First-principles data

compound	symmetry	system	functional	electron affinity [eV]
Ga2In3P5(010) surface	Imm2, No. 44	10.1 Å thick	DFT (LDA)	4.17
Bi2Cs2Pd(010) surface	Cmcm, No. 63	22.7 Å thick	HSE12	1.56
AgS2	Fmmm, No. 69	isolated sheet, 1L nanosheet	r²SCAN+D3(BJ)	5.11
Mg5P4Sr(11-20) surface	P-3m1, No. 164	6.3 Å thick	DFT-PBEsol	3.55